Calculated properties

[r2SCAN on r2SCAN+rVV10 geometries] bare TiN(100) surface, surface Ti atom (bonded to 5 N, and to N of the adsorbate; level with the adsorbate-free surface's top heavy atom; one of 2 alike) beside the adsorbed product of the step SiH(NMe2)3 → SiH(NMe2)2* + NMe2*, coverage 0.86 × 10¹⁴ cm⁻² (remark: the program warned about the relaxation's electronic state; the product may have lower forms): net Bader charge of the titanium atom in the ground state = 1.90 e, Bader charge of Ti with the core hole (hole charge included) = 1.52 e, peak-to-peak variation of the initial-state titanium 2p3/2 shift among like atoms = 0.12 eV